CaMg2PtAl3Ge2 (space group Amm2) by r2SCAN => resistivity times mean free path along worst axis 31.0 ×10⁻¹⁶ Ω m²
Y7Au2S2 (space group Imm2) by r2SCAN => resistivity times mean free path along worst axis 103 ×10⁻¹⁶ Ω m², spin polarisation of current 16 %
Y2Pt3GeSi4 (space group P-4m2) by r2SCAN => resistivity times mean free path along worst axis 38.0 ×10⁻¹⁶ Ω m²
Pt5Ag3 (space group Amm2) by r2SCAN => resistivity times mean free path along worst axis 15.6 ×10⁻¹⁶ Ω m²